First-principles data

Q: What does r²SCAN give for Nb3Mo3PbGe in R3 (+1% uniaxial strain along [0001])?
A: The mean strain normal to the load axis is -0.313 %.

Q: What does r²SCAN give for copper mercury aluminum selenide (CuHg2AlSe4) in Cm (+2% uniaxial strain along [001])?
A: The mean strain normal to the load axis is -0.406 %.

Task: estimate the r²SCAN result for Sc2InSe in R-3m (+1.5% uniaxial strain along [11-20]).
Answer: mean strain normal to the load axis -0.471 %

Task: estimate the HSE06+D3 result for Ga4Al4Te3SeS4 in P3m1 (-4.5% uniaxial strain along [11-20]).
Answer: mean strain normal to the load axis 0.968 %

Q: What does r²SCAN give for intermetallic TaTiCo2 in P4/mmm (-4.5% uniaxial strain along [001])?
A: The mean strain normal to the load axis is 1.607 %.

Task: estimate the r²SCAN result for intermetallic SrCd5Bi4 in P-3m1 (+1% uniaxial strain along [11-20]).
Answer: mean strain normal to the load axis -0.360 %

Task: estimate the GGA-PBEsol result for tin magnesium fluoride (SnMg2F6) in P-62m (-0.5% uniaxial strain along [0001]).
Answer: mean strain normal to the load axis 0.123 %

Q: What does GGA-PBEsol give for intermetallic MnPt7 in I4/mmm (+0.5% uniaxial strain along [110])?
A: The mean strain normal to the load axis is -0.169 %.

Q: What does GGA-PBEsol give for TiCoGe in P-62m (+1.6% uniaxial strain along [0001])?
A: The mean strain normal to the load axis is -0.547 %.

Task: estimate the r²SCAN result for Ti4AuC2As in P-6m2 (+3% uniaxial strain along [11-20]).
Answer: mean strain normal to the load axis -0.923 %

Q: What does GGA-PBEsol give for intermetallic RhCo4Ga5 in P4/mmm (-0.5% uniaxial strain along [001])?
A: The mean strain normal to the load axis is 0.191 %.

Q: What does r²SCAN give for tantalum silicide (Ta2Si) in I4/mcm (+1.6% uniaxial strain along [110])?
A: The mean strain normal to the load axis is -0.408 %.

Task: estimate the r²SCAN result for zirconium chromium germanide (ZrCr6Ge6) in P6/mmm (-2.25% uniaxial strain along [0001]).
Answer: mean strain normal to the load axis 0.505 %

Task: estimate the GGA-PBEsol result for CeCoSi in P4/nmm (+1.5% uniaxial strain along [001]).
Answer: mean strain normal to the load axis -0.497 %

Q: What does HSE give for CsGeO6Cl in P312 (+0.8% uniaxial strain along [11-20])?
A: The mean strain normal to the load axis is -0.209 %.

Q: What does r2SCAN+D3(BJ) give for C14H14N4O6 in P-1 (+1.5% uniaxial strain along [100])?
A: The mean strain normal to the load axis is -0.404 %.

Task: estimate the HSE06+D3 result for Sb2Te3 in P-3m1 (+2% uniaxial strain along [1-100]).
Answer: mean strain normal to the load axis -0.492 %

Q: What does r²SCAN give for NbIr in P4/mmm (-2% uniaxial strain along [001])?
A: The mean strain normal to the load axis is 0.696 %.

Task: estimate the r²SCAN result for titanium indium nitride (Ti2InN) in P6_3/mmc (-2.4% uniaxial strain along [1-100]).
Answer: mean strain normal to the load axis 0.569 %

Q: What does r²SCAN give for titanium cobalt nickel silicide (TiCo2NiSi5) in P3m1 (+0.8% uniaxial strain along [11-20])?
A: The mean strain normal to the load axis is -0.241 %.

Task: estimate the r²SCAN result for scandium bismuth sulfide (Sc4BiS3) in I4/mmm (+1% uniaxial strain along [110]).
Answer: mean strain normal to the load axis -0.296 %

Task: estimate the r2SCAN+D3(BJ) result for Sn2PSe2 in R-3m (+0.8% uniaxial strain along [11-20]).
Answer: mean strain normal to the load axis -0.239 %

Task: estimate the r²SCAN result for intermetallic Pt3In2 in P6_3/mmc (-2% uniaxial strain along [1-100]).
Answer: mean strain normal to the load axis 0.664 %

Q: What does HSE give for sodium strontium antimonide (NaSrSb) in P6_3/mmc (-0.5% uniaxial strain along [1-100])?
A: The mean strain normal to the load axis is 0.222 %.

Q: What does r²SCAN give for ytterbium nickel germanide (YbNi2Ge2) in I4/mmm (+3% uniaxial strain along [001])?
A: The mean strain normal to the load axis is -1.026 %.

Task: estimate the HSE result for copper cadmium hafnium selenide (Cu2CdHfSe4) in I-42m (+0.5% uniaxial strain along [001]).
Answer: mean strain normal to the load axis -0.196 %

Task: estimate the HSE result for KNaPH in P3m1 (+3% uniaxial strain along [11-20]).
Answer: mean strain normal to the load axis -0.532 %

Task: estimate the r²SCAN result for Y5C in R-3m (-1.2% uniaxial strain along [1-100]).
Answer: mean strain normal to the load axis 0.297 %

Q: What does r²SCAN give for intermetallic V5Ru2Fe in I4/mmm (+2% uniaxial strain along [001])?
A: The mean strain normal to the load axis is -0.512 %.

Q: What does GGA-PBEsol give for hexagonal FeGe in P6/mmm (+2.4% uniaxial strain along [11-20])?
A: The mean strain normal to the load axis is -0.761 %.

Q: What does r²SCAN give for silver zinc telluride (AgZnTe2) in I-42d (-1.5% uniaxial strain along [110])?
A: The mean strain normal to the load axis is 0.671 %.

Q: What does r²SCAN give for iridium indium oxide (IrIn6O12) in R-3 (+0.5% uniaxial strain along [0001])?
A: The mean strain normal to the load axis is -0.163 %.